Task: estimate the r2SCAN+rVV10 on r2SCAN geometries result for an excess Rh atom in non-crystalline GeSe$_{2}$ (charge +1, Fermi level at mid-gap, mean over cells' lowest sites) (remark: not checked against measurements; a learned potential made the glass; the guest binds to a flaw of the glass in some cells).
Answer: dissolution energy relative to bulk Rh -0.69 eV and solution energy relative to a free rhodium atom -6.47 eV

Task: estimate the r2SCAN+rVV10 on r2SCAN geometries result for an extra Ni atom in amorphous Ga2O3 (charge +3, Fermi level at mid-gap, mean over cells' lowest sites) (remark: not checked against measurements; a learned potential made the glass).
Answer: dissolution energy relative to bulk Ni -0.07 eV and solution energy relative to a free nickel atom -4.91 eV

Task: estimate the RPBE on r2SCAN geometries result for the point defect $\mathrm{Pt_{Pd}}$ in palladium silicide [P$\bar{6}$2m] (the lowest of the inequivalent sites) (remark: not checked against measurements).
Answer: dissolution energy of Pt with elemental bulk Pt and Pd as reference states -0.12 eV

Task: estimate the optB86b-vdW on r2SCAN geometries result for the point defect $\mathrm{K_{Ni}}$ in Ni$_{2}$Al$_{3}$ [P$\bar{3}$m1] (remark: not checked against measurements).
Answer: dissolution energy of K with elemental bulk K and Ni as reference states 6.23 eV

Task: estimate the DD-PBE0 on r2SCAN geometries result for an extra Pb atom in organosilicate glass (SiCOH) with CH$_{2}$ as a quarter of its bridges (charge +1, Fermi level at mid-gap, mean over cells' lowest sites) (remark: not checked against measurements; the glass is a bond-switching model).
Answer: solution energy relative to a free lead atom -0.66 eV

Task: estimate the PBEsol on r2SCAN geometries result for the point defect $\mathrm{Be_{i}}$ in tungsten carbide [P$\bar{6}$m2] (remark: not checked against measurements).
Answer: dissolution energy of Be, referenced to bulk Be 0.73 eV

Q: What does r2SCAN+rVV10 on r2SCAN geometries give for an extra Rh atom in amorphous Ge2As3Se5 (charge -1, Fermi level at mid-gap, mean over cells' lowest sites) (remark: not checked against measurements; a learned potential made the glass; the guest binds to a flaw of the glass in some cells; the glass settled further in some cells)?
A: The dissolution energy relative to bulk Rh is -0.21 eV and the solution energy relative to a free rhodium atom is -6.00 eV.

Q: What does DFT (r2SCAN) give for the point defect $\mathrm{Ge_{Ni}}$ in nickel disilicide [Fm$\bar{3}$m] (remark: not checked against measurements)?
A: The dissolution energy of Ge with elemental bulk Ge and Ni as reference states is 4.35 eV.

Q: What does DFT (r2SCAN) give for an excess Sn atom in non-crystalline TiO$_{2}$ (charge +4, Fermi level at mid-gap, mean over cells' lowest sites) (remark: not checked against measurements; a learned potential made the glass)?
A: The dissolution energy relative to bulk Sn is -3.42 eV and the solution energy relative to a free tin atom is -6.55 eV.

Q: What does DD-PBE0 on r2SCAN geometries give for one excess Ta atom in hydrogenated a-SiN at 20 at.% H (charge 0, mean over cells' lowest sites) (remark: not checked against measurements; the glass is a bond-switching model; the glass settled further in some cells)?
A: The solution energy relative to a free tantalum atom is -5.68 eV.

Task: estimate the optB86b-vdW on r2SCAN geometries result for the point defect $\mathrm{Si_{Ti}}$ in TiTaN$_{2}$ [I4$_{1}$/amd] (an ordered alloy) (remark: not checked against measurements).
Answer: dissolution energy of Si with elemental bulk Si and Ti as reference states 3.58 eV

Q: What does RPBE on r2SCAN geometries give for the point defect $\mathrm{Sb_{Co}}$ in cobalt disilicide [Fm$\bar{3}$m] (remark: not checked against measurements)?
A: The dissolution energy of Sb with elemental bulk Sb and Co as reference states is 3.82 eV.

Q: What does r2SCAN+rVV10 give for one NH3 molecule in Si-rich hydrogenated amorphous silicon nitride (a-SiN:H, 13 at.% H, Si$_{52}$N$_{56}$H$_{16}$ supercell) (at one cell's lowest site, centred 2.3 Å from the nearest atom of the undisturbed glass, closest contact H to H 1.85 Å) (remark: not checked against measurements; the glass is a bond-switching model; for the intact gas, which may also react with the glass)?
A: The ΔE$_{sol}$ (free gas → dissolved state, negative if exothermic) is -0.59 eV and the zero-point energy (ZPE) contribution to the energy of solution is 0.17 eV.

Q: What does DFT (r2SCAN) give for Ir on Ta's site in TaSi2 [P6222] (rich limits set by the pure elements or spontaneous vacancies, ignoring other compounds) (remark: not checked against measurements)?
A: The heat of solution of bulk iridium at the Ta-rich limit is 1.39 eV and the heat of solution of bulk iridium at the Si-rich limit is 0.01 eV.

Task: estimate the PBEsol on rescaled r2SCAN geometries result for the point defect $\mathrm{P_{i}}$ in titanium trialuminide [I4/mmm] (most stable site, P next to 5 Al and 4 Ti, host Al displaced off the lattice sites, P taken from PH3 with release of H2) (remark: not checked against measurements).
Answer: energy of solution ΔE$_{sol}$ (ZPE not included) 1.30 eV and energy of dissolution (r2SCAN ZPVE included) 1.12 eV

Task: estimate the optB86b-vdW on r2SCAN geometries result for the point defect $\mathrm{Be_{Ta}}$ in tantalum hemicarbide [P$\bar{3}$m1] (remark: not checked against measurements).
Answer: dissolution energy of Be with elemental bulk Be and Ta as reference states 3.29 eV

Task: estimate the RPBE on r2SCAN geometries result for an extra Nb atom in amorphous Pd80Si20 (relaxed from the largest voids, mean over sites) (remark: not checked against measurements; a learned potential made the glass).
Answer: dissolution energy relative to bulk Nb 0.02 eV

Q: What does optB86b-vdW on r2SCAN geometries give for the point defect $\mathrm{Co_{Si}}$ in dinickel silicide [Pnma] (remark: not checked against measurements)?
A: The dissolution energy of Co with elemental bulk Co and Si as reference states is 1.96 eV.

Task: estimate the DFT (r2SCAN) result for Fe on N's site in Ta2N [P-31m] (the lowest of the inequivalent sites) (remark: not checked against measurements).
Answer: Fe impurity formation energy, referenced to bulk Fe and N$_{2}$ 6.64 eV

Q: What does optB86b-vdW on r2SCAN geometries give for the point defect $\mathrm{Os_{Pt}}$ in platinum dialuminide [Fm$\bar{3}$m] (rich limits set by the pure elements or spontaneous vacancies, ignoring other compounds) (remark: not checked against measurements)?
A: The heat of solution of bulk osmium at the Pt-rich limit is 2.11 eV and the heat of solution of bulk osmium at the Al-rich limit is -0.55 eV.

Q: What does DFT (r2SCAN) give for an excess La atom in non-crystalline Mo$_{2}$C (relaxed from the largest voids, mean over sites) (remark: not checked against measurements; a learned potential made the glass)?
A: The dissolution energy relative to bulk La is 1.76 eV.

Q: What does PBE0-D3(BJ) on r2SCAN+rVV10 geometries give for one N2 molecule in a-GeSe (at one cell's lowest site, centred 3.33 Å from the nearest atom of the undisturbed glass, closest contact N to Ge 3.27 Å) (remark: not checked against measurements; a learned potential made the glass)?
A: The ΔE$_{sol}$ (free gas → dissolved state, negative if exothermic) is -0.28 eV.

Q: What does optB86b-vdW on r2SCAN geometries give for the point defect $\mathrm{Pt_{N}}$ in Ta$_{4}$N$_{3}$ [I4/mmm] (vacancy-ordered rock-salt structure, the lowest of the inequivalent sites) (remark: not checked against measurements)?
A: The Pt impurity formation energy, referenced to bulk Pt and N$_{2}$ is 6.81 eV.

Q: What does rev-vdW-DF2 on r2SCAN+rVV10 geometries give for one He atom in a-LaAlO$_{3}$ (at one cell's lowest site, centred 2.5 Å from the nearest atom of the undisturbed glass, closest contact He to O 2.53 Å) (remark: not checked against measurements; a learned potential made the glass)?
A: The ΔE$_{sol}$ (free gas → dissolved state, negative if exothermic) is 0.27 eV.

Q: What does DFT (r2SCAN) give for the point defect $\mathrm{Cd_{Ti}}$ in titanium carbide [Fm$\bar{3}$m] (remark: not checked against measurements)?
A: The dissolution energy of Cd with elemental bulk Cd and Ti as reference states is 7.96 eV.

Q: What does DD-PBE0 on r2SCAN geometries give for one excess Cr atom in hydrogenated a-SiN at 20 at.% H (charge +3, Fermi level at mid-gap, mean over cells' lowest sites) (remark: not checked against measurements; the glass is a bond-switching model; the glass settled further in some cells; the guest binds to a flaw of the glass in some cells)?
A: The solution energy relative to a free chromium atom is 0.85 eV.

Task: estimate the optB86b-vdW on r2SCAN geometries result for the point defect $\mathrm{Ge_{i}}$ in tantalum diboride [P6/mmm] (remark: not checked against measurements; it pushes an atom of B off its site).
Answer: dissolution energy of Ge, referenced to bulk Ge 9.60 eV

Q: What does optB86b-vdW on r2SCAN geometries give for the point defect $\mathrm{Ta_{Al}}$ in OsAl [Pm$\bar{3}$m] (rich limits set by the pure elements or spontaneous vacancies, ignoring other compounds) (remark: not checked against measurements)?
A: The heat of solution of bulk tantalum at the Os-rich limit is -1.37 eV and the heat of solution of bulk tantalum at the Al-rich limit is -0.63 eV.

Task: estimate the DFT (r2SCAN) result for the point defect $\mathrm{Be_{i}}$ in tungsten mononitride [Pm$\bar{3}$m] (remark: not checked against measurements).
Answer: dissolution energy of Be, referenced to bulk Be -1.05 eV

Q: What does DFT (r2SCAN) give for the point defect $\mathrm{S_{i}}$ in iridium oxide [P4$_{2}$/mnm] (most stable site, S takes a site of O and pushes that atom out, S next to 1 O, host O displaced off the lattice sites, S taken from S2 gas) (remark: not checked against measurements)?
A: The energy of solution ΔE$_{sol}$ (ZPE not included) is 3.73 eV and the zero-point-corrected energy of solution ΔE$_{sol}$ is 3.81 eV.

Task: estimate the HSE06 on r2SCAN geometries result for an excess Ag atom in non-crystalline Al$_{3}$O$_{3}$N (charge -1, Fermi level at mid-gap, mean over cells' lowest sites) (remark: not checked against measurements; a learned potential made the glass).
Answer: solution energy relative to a free silver atom 1.61 eV

Task: estimate the optB86b-vdW on r2SCAN geometries result for the point defect $\mathrm{Cu_{i}}$ in rhodium silicide [Pnma] (remark: not checked against measurements).
Answer: dissolution energy of Cu, referenced to bulk Cu 1.91 eV